- FeAcNaH6 (No. 156): r²SCAN a-axis lattice constant 4.933 Å, cell length c 4.455 Å
- Cs2LiSb (Cmcm): r²SCAN a-axis lattice constant 11.73 Å, unit-cell parameter b 8.860 Å, cell length c 6.769 Å
- ScYN2 (No. 5): r²SCAN a-axis lattice constant 5.773 Å, unit-cell parameter b 9.991 Å, cell length c 5.768 Å
- Zr3Fe2Si4 (No. 12): r²SCAN a-axis lattice constant 9.873 Å, unit-cell parameter b 3.913 Å, cell length c 7.528 Å, mass per unit volume 5.992 g/cm^3, mean nearest-neighbor separation 2.413 Å, ∠(a, c) of the conventional cell 108.5 °
- TaZr3Se8 (No. 166): r²SCAN+D3(BJ) a-axis lattice constant 7.408 Å, cell length c 18.98 Å, mass per unit volume 6.001 g/cm^3, mean nearest-neighbor separation 2.634 Å, mean interlayer distance 6.325 Å
- RuVTa6 (No. 139), point defect Sn_V, 1 in 4: r²SCAN a-axis lattice constant 4.584 Å, cell length c 12.98 Å, mean distance between the dopant and its 8 nearest neighbours 2.864 Å, change in average atomic volume 1.516 %
- NbTaSc2O8 (No. 3), point defect Cd_Sc (site 2 of 2), 1 in 4: r²SCAN a-axis lattice constant 4.861 Å, unit-cell parameter b 5.750 Å, cell length c 5.149 Å, mean distance between the dopant and its 6 nearest neighbours 2.245 Å, change in average atomic volume 2.392 %
- AgZnInSe3 (Cm), Hg substituting for In, 1 in 6: r²SCAN a-axis lattice constant 13.96 Å, unit-cell parameter b 4.114 Å, cell length c 6.056 Å, mean distance between the dopant and its 4 nearest neighbours 2.663 Å, change in average atomic volume -0.185 %
- TiW2Si2C5 (No. 160), point defect Ge_Si (site 2 of 2), 1 in 8: r²SCAN a-axis lattice constant 3.158 Å, cell length c 41.59 Å, mean distance between the dopant and its 4 nearest neighbours 1.989 Å, change in average atomic volume 0.756 %
- MgZn6S3Te4 (Cm), As substituting for Te (site 3 of 4), 1 in 12: r²SCAN a-axis lattice constant 18.03 Å, unit-cell parameter b 4.072 Å, cell length c 10.13 Å, mean distance between the dopant and its 4 nearest neighbours 2.404 Å, change in average atomic volume -1.301 %
- Sn3PbTe4 (No. 65), point defect Cl_Te (next to 2 Pb and 4 Sn), 1 in 16: r²SCAN a-axis lattice constant 9.041 Å, unit-cell parameter b 12.83 Å, cell length c 4.535 Å, mean distance between the dopant and its 6 nearest neighbours 3.229 Å, change in average atomic volume -0.298 %
- Al5Ga2N7 (No. 44), point defect C_N (site 2 of 4), 7.14% C: r²SCAN a-axis lattice constant 3.124 Å, unit-cell parameter b 21.87 Å, cell length c 4.441 Å, mean distance between the dopant and its 4 nearest neighbours 1.971 Å, change in average atomic volume 1.334 %
- ZB indium phosphide, point defect Mo_In, 1 in 16: r²SCAN a-axis lattice constant 5.883 Å, mean distance between the dopant and its 4 nearest neighbours 2.369 Å, change in average atomic volume -1.195 %
- Mn4PAs3 (No. 6): PBEsol a-axis lattice constant 5.336 Å, unit-cell parameter b 3.295 Å, cell length c 5.925 Å, mass per unit volume 7.578 g/cm^3, mean nearest-neighbor separation 2.306 Å, average distance from As to its 6 nearest neighbors 2.412 Å
- NiPdF6 (No. 148): r²SCAN a-axis lattice constant 4.887 Å, cell length c 13.50 Å; vs expt.: a = 4.93, c = 13.7 Å (LiSbF6 type)
- YAgZrS4 (Imma), I substituting for S (next to 1 Ag, 2 Y and 1 Zr), 1 in 16: r²SCAN a-axis lattice constant 7.548 Å, unit-cell parameter b 8.033 Å, cell length c 11.07 Å, mean distance between the dopant and its 4 nearest neighbours 3.080 Å, change in average atomic volume 1.273 %
- stannite InZn2CuS4, point defect Ga_Zn, 1 in 8: r²SCAN a-axis lattice constant 5.475 Å, cell length c 11.02 Å, mean distance between the dopant and its 4 nearest neighbours 2.397 Å, change in average atomic volume 1.348 %
- Sc8C3N (No. 166): r²SCAN a-axis lattice constant 6.607 Å, cell length c 16.37 Å
- ZnCaP (No. 12): r²SCAN a-axis lattice constant 9.819 Å, unit-cell parameter b 4.074 Å, cell length c 6.455 Å, mass per unit volume 3.571 g/cm^3, mean nearest-neighbor separation 2.606 Å, ∠(a, c) of the conventional cell 100.7 °
- Zr2N2O (No. 12): r²SCAN a-axis lattice constant 13.69 Å, unit-cell parameter b 3.298 Å, cell length c 8.237 Å, mass per unit volume 6.170 g/cm^3, mean nearest-neighbor separation 2.142 Å, ∠(a, c) of the conventional cell 100.4 °
- BiSnAg2Te4 (No. 10), point defect Si_Bi, 1 in 4: r²SCAN a-axis lattice constant 7.412 Å, unit-cell parameter b 4.306 Å, cell length c 7.456 Å, mean distance between the dopant and its 6 nearest neighbours 2.908 Å, change in average atomic volume -2.334 %
- C15 Co2Ti, point defect Si_Co, 1 in 16: PBEsol a-axis lattice constant 6.565 Å, mean distance between the dopant and its 6 nearest neighbours 2.303 Å, change in average atomic volume 0.518 %
- Ga3InP3Sb (No. 156): r²SCAN a-axis lattice constant 4.045 Å, cell length c 13.37 Å, mass per unit volume 4.722 g/cm^3, mean nearest-neighbor separation 2.428 Å, minimum interatomic distance 2.346 Å
- Zr3GeO8 (No. 121), point defect Cu_Zr (4-fold site), 1 in 12: HSE06 a-axis lattice constant 4.997 Å, cell length c 10.50 Å, mean distance between the dopant and its 4 nearest neighbours 1.858 Å, change in average atomic volume 0.219 %
- SnPd2Se3 (No. 147): r²SCAN a-axis lattice constant 7.587 Å, cell length c 5.112 Å
- Zr3CN (No. 160), point defect Mo_Zr (next to 3 N), 1 in 21: r²SCAN a-axis lattice constant 3.298 Å, cell length c 23.71 Å, mean distance between the dopant and its 3 nearest neighbours 2.260 Å, change in average atomic volume -1.549 %
- HgIn2Te2 (No. 2), point defect Cd_In (next to 2 Hg and 4 Te), 1 in 12: r²SCAN a-axis lattice constant 4.312 Å, unit-cell parameter b 6.139 Å, cell length c 11.74 Å, mean distance between the dopant and its 6 nearest neighbours 2.983 Å, change in average atomic volume -0.238 %
- SnInAg5 (No. 123), point defect Ge_Sn, 1 in 4: r²SCAN (remark: doubtful: a reported test of magnetic order or of stability may not show what is said of it) a-axis lattice constant 4.296 Å, cell length c 7.528 Å
- CuNO3 (copper(I) nitrate) (No. 167), point defect Ag_Cu, 1 in 8: r²SCAN a-axis lattice constant 4.733 Å, cell length c 15.93 Å, mean distance between the dopant and its 6 nearest neighbours 2.382 Å, change in average atomic volume 4.214 %
- ZnTa2N4 (I41/amd), Cu substituting for Zn, 1 in 4: r²SCAN a-axis lattice constant 6.165 Å, cell length c 8.730 Å, mean distance between the dopant and its 4 nearest neighbours 2.047 Å, change in average atomic volume -0.209 %
- Ba4PBiO (No. 107): r²SCAN a-axis lattice constant 5.178 Å, cell length c 18.38 Å
- LaZrTe3 (C2/m): r²SCAN a-axis lattice constant 15.80 Å, unit-cell parameter b 4.191 Å, cell length c 11.69 Å